Simulation summary

## beta-Mn-type Al2Mo3C, Mg_{Mo}, sublattice concentration 1/12
PBEsol results
density of states within about 0.4 eV of the Fermi energy: 0.546 states/eV per atom

## CrWN2 (Cm), Nb substituting for W, 1 in 8
r²SCAN results
density of states within about 0.4 eV of the Fermi energy: 0.342 states/eV per atom
degree of spin polarisation around E_F: 1.39 %
total spin moment per cell: 0.249 Bohr magnetons
largest local spin magnetic moment μ_spin: 2.921 Bohr magnetons